First-principles data

[r²SCAN+rVV10] Ca(HSO4)2 (P-1, #2), (012)-oriented surface: surface energy γ = 0.3 J m⁻²
[r²SCAN] KSnP (P63mc, #186), (10-10)-oriented surface: surface energy γ = 0.5 J m⁻²
[GGA-PBEsol] BiCdZnO2(PO4) (Pnma, #62), (212)-oriented surface: surface energy γ = 0.7 J m⁻²
[r²SCAN] Ti2Mo2Tc2Al (R-3m, #166), (10-17)-oriented surface: surface energy γ = 2.5 J m⁻²
[r²SCAN] LiZn5Ti12O30 (Cm), (130) surface (remark: may be polar): surface energy γ = 0.8 J m⁻²
[r²SCAN+rVV10] Sn28O41Se (P1), (001) surface: surface energy γ = 0.1 J m⁻²
[r²SCAN] CoSeS (P213, #198), (100)-oriented surface: surface energy γ = 0.5 J m⁻²
[r²SCAN] Ir2Si (Pnma, #62), (012)-oriented surface: surface energy γ = 2.2 J m⁻²
[r²SCAN+D4] LuTe3 (P-1, #2), (001)-oriented surface: surface energy γ = 0.1 J m⁻²
[r²SCAN] YAg4Sn3Te8 (R-3m, #166), (02-21)-oriented surface: surface energy γ = 0.3 J m⁻²
[r²SCAN] FePd13 (C2/m, #12), (001)-oriented surface: surface energy γ = 1.6 J m⁻²
[r²SCAN] Mn3Fe (Pmmm, #47), (110)-oriented surface: surface energy γ = 1.8 J m⁻²